Calculated properties

crystal, space group, theory, E_form [eV/atom]
rhombohedral Zr3Nb3Au2, R32, r2SCAN meta-GGA, -0.28
monoclinic CaSn3GeO9, C2, HSE06 hybrid DFT, -1.77
B19 WIr, Pmma, PET-MAD-S 1.6 (machine-learned potential), -0.30
monoclinic CdHgZn2S3Se, Cm, DFT (PBEsol), -0.58